## ZrSSe (space group Cm)
rev-vdW-DF2 results
calculated E<sub>g</sub>^dir: 0.416 eV

## KVCl<sub>6</sub> (space group F-43m), ε_[111] = -1%, uniaxial
HSE06 results
calculated E<sub>g</sub>^dir: 2.001 eV
energy relative to the unstrained structure: 0.098 meV per atom
axial stress under uniaxial loading (tensile positive): -0.088 GPa